Calculated properties

1. TiWCo4Al2 (P4/mmm), SL with (m, n) = (1, 1): EAM (force field) elastic constant C11 201.1 GPa, elastic constant C12 31.71 GPa, elastic constant C13 116.5 GPa, elastic constant C33 194.0 GPa, elastic constant C44 70.38 GPa
2. GdScO3 (P-3m1), SL with (m, n) = (2, 2): rigid-ion Morse (force field) elastic constant C11 180.7 GPa, elastic constant C12 180.1 GPa, elastic constant C13 89.48 GPa, elastic constant C33 116.2 GPa, elastic constant C44 64.83 GPa
3. LiCuF2 (P63/mmc): PET-MAD-S 1.6 (machine-learned potential) elastic constant C11 123.3 GPa, elastic constant C12 51.27 GPa, elastic constant C13 70.25 GPa, elastic constant C33 170.0 GPa, elastic constant C44 -33.07 GPa, highest zone-centre vibration of the computed cell 503.5 cm⁻¹
4. LaYGe4 (P6/mmm), SL with (m, n) = (1, 1): PET-OMat-S (machine-learned potential) elastic constant C11 73.75 GPa, elastic constant C12 88.52 GPa, elastic constant C13 34.97 GPa, elastic constant C33 88.56 GPa, elastic constant C44 23.34 GPa
5. TiSiGe2 (P-4m2): PET-MAD-S 1.6 (machine-learned potential) elastic constant C11 83.59 GPa, elastic constant C12 42.79 GPa, elastic constant C13 65.54 GPa, elastic constant C33 114.0 GPa, elastic constant C44 -20.00 GPa, highest zone-centre vibration of the computed cell 346.7 cm⁻¹
6. CaLaBi (I4/mmm), SL with (m, n) = (1, 1): PET-OMAD-S (machine-learned potential) elastic constant C11 51.59 GPa, elastic constant C12 35.87 GPa, elastic constant C13 26.00 GPa, elastic constant C33 79.21 GPa, elastic constant C44 -22.80 GPa, highest zone-centre vibration of the computed cell 207.9 cm⁻¹
7. LiBiTe2 (I41/amd): PET-OMat-S (machine-learned potential) elastic constant C11 83.71 GPa, elastic constant C12 12.43 GPa, elastic constant C13 10.64 GPa, elastic constant C33 52.84 GPa, elastic constant C44 -6.20 GPa, highest zone-centre vibration of the computed cell 159.2 cm⁻¹
8. AgGaSTe (P3m1): PET-OMat-S (machine-learned potential) elastic constant C11 72.47 GPa, elastic constant C12 57.32 GPa, elastic constant C13 44.42 GPa, elastic constant C33 84.98 GPa, elastic constant C44 -15.70 GPa, highest zone-centre vibration of the computed cell 217.1 cm⁻¹